First-principles data

[r²SCAN] YNi4CuP3 (Cmcm): magnetic moment per atom = 0.00 μB/atom
[r²SCAN] CsCl-type GdAg (Pm-3m): K_0 = 68 GPa